Simulation summary

1. Mo2 Nb2 Se1 Te7 [No. 156]: HSE06 calculated bandgap 0.0 eV
2. Al7Sb5As2 [R3m], at 1.5 GPa: HSE06 calculated bandgap 1.2 eV
3. C3H6N8 [No. 2], at 2 GPa: r2SCAN+D3(BJ) calculated bandgap 4.3 eV
4. O1-nickel(IV) oxide, started as P-3m1: r2SCAN+rVV10 calculated bandgap 1.2 eV
5. C6H14F2N2O10Sn2 [No. 2], at 2 GPa: HSE06 calculated bandgap 3.8 eV
6. C2H6Hg [No. 14], at 0.5 GPa: DD-r2SCANH calculated bandgap 6.8 eV
7. Cd4 Pb1 Se2 Te3 [No. 119]: r2SCAN calculated bandgap 1.1 eV
8. GdCuO3 (gadolinium copper oxide) [No. 167]: HSE06 calculated bandgap 0.0 eV
9. Ti2Nb2CrN5 (titanium niobium chromium nitride) [No. 166], R-3m order with 43% unlike pairs: HSE06 calculated bandgap 0.0 eV
10. Hf1 P2 Sb2 Zr3 [No. 156]: HSE12s+SOC calculated bandgap 0.0 eV
11. C2 Ge5 Si5 [No. 8], +1.6% uniaxial strain along [010]: PBEsol calculated bandgap 0.0 eV
12. CoAgSb6 (cobalt silver antimonide) [No. 148]: HSE06 calculated bandgap 0.0 eV